formula; space group; case; method; remark; CBM effective mass [mₑ]
SnGeBi4Te8; P2/m; sheet, 2 layers; r2SCAN+rVV10; -; 0.10
Pb7MgSe4S4; No. 8; -; r²SCAN; -; 0.21
K4Cs2IBr5; No. 65; -; r2SCAN+D4; -; 0.40
Pb6SeS5; No. 189; -; mBJ; doubtful; 0.14
Pb6Se3STe2; C2; -; r²SCAN; doubtful; 0.16
SnKH; No. 40; -; LDA; -; 0.42
ordered Cd0.8Zn0.2Te; No. 8; -; r2SCAN+SOC; -; 0.09
ordered Mg0.375Zn0.625O; No. 6; -; r²SCAN; -; 0.27
Zn2InAsN4; Pmn21; -; PBEsol; -; 0.13
MgBrAt; No. 12; 2D slab, 2 layers; HSEsol; -; 0.23
ordered K0.5Rb0.5UO3; No. 225; -; mTASK; -; 1.23
MgCaGe4O10; No. 26; -; PBEsol; -; 0.31
ordered Ga0.8Al0.2P0.6As0.4; No. 160; -; TM; -; 0.37
Sn2ZrS5Se; No. 8; -; r2SCAN+D3(BJ); -; 0.86
MgAs2; No. 33; -; TASK; -; 0.49
ordered MgZr0.5Ti0.5O3; No. 146; -; TPSS; -; 4.52
LiBaBi; P63/mmc; -; r²SCAN; -; 0.35
InScCs2O4; No. 10; -; r²SCAN; -; 0.48
SnLiCsCl6; No. 149; -; PBEsol; -; 1.06
CaHOAt; No. 12; -; LAK; -; 0.25
ordered In0.2Al0.6Ga0.2P0.6As0.4; No. 8; -; PBEsol; doubtful; 0.33
Zn2PAt; I-42d; -; PBEsol; -; 0.09
As2S2Se; No. 14; 2D slab, 2 layers; LDA; -; 0.91
CuSrO4; No. 2; -; r²SCAN; doubtful; 1.45